formula & case & functional & remark & result \\
\hline
an N vacancy near the interface of Al2O3 on GaN(0001) & 0.9 Å into the GaN from interface 2, the N face, (000-1), of GaN against Al2O3 & HISS & one site in one model; a metastable level in HSE06; the same calculation in HSE06 missed its lab check & defect transition level (+2/+1) above EV of GaN 1.14 eV \\
F on N's site with added H near the interface of Si3N4 on the polar faces of GaN & 1.2 Å into the GaN from interface 1, the Ga face, (0001), of GaN against Si3N4 & HISS & one site in one model; one charge is only metastable; includes a wider rearrangement of the stack; its rebonding leaves an atom further out short of a bond; the same calculation in HSE06 missed its lab check & defect transition level (+1/0) above EV of GaN 4.88 eV; defect transition level (+1/-1) above EV of GaN 4.26 eV \\
O_i at the SiO2/GaN interface for both polarities of GaN & 0.8 Å into the amorphous SiO2 from interface 1, the Ga face, (0001), of GaN against SiO2, bonded to 2 Ga + 1 Si at charge +1, bonded to 1 Ga + 1 Si at charge -2 & r²SCAN & one site in one model; the defect moves or rebonds away from this site; the same calculation in HSE06 missed its lab check & defect transition level (0/-2) above EV of GaN 1.36 eV \\
interfacial N dangling bond backed by three Ga, with F added, in Al2SiO5/GaN(0001) & 1.2 Å inside GaN from interface 2, Al2SiO5/GaN on the (000-1) N face & TASK & one site in one model; one charge is only metastable; a lower structure may be missing; the passivant doesn't stay bonded at the defect; the defect moves or rebonds away from this site; its depth differs with its charge; the same calculation in HSE06 missed its lab check & defect transition level (0/-1) above EV of GaN -0.67 eV \\
Ga-vacancy defect near the interface of a pseudomorphically strained Al0.25Ga0.75N epilayer on GaN(0001) & 1.0 Å inside Al0.25Ga0.75N, measured from interface 2 with the N-polar (000-1) face of GaN, bonded to 4 N & HISS & one site in one model; a metastable level in HSE06; the defect moves or rebonds away from this site; a broken-symmetry spin state; the same calculation in HSE06 missed its lab check & defect transition level (+2/+1) above EV of GaN 0.30 eV \\
an O vacancy near the interface of HfO2 on GaN(0001) & 1.9 Å into the amorphous HfO2 from interface 2, the N face, (000-1), of GaN against HfO2, at a site bonded to 2 Hf & TASK & one site in one model; one charge is only metastable; the glass itself may hold the carrier; the same calculation in HSE06 missed its lab check & defect transition level (-1/-2) above EV of GaN 3.58 eV \\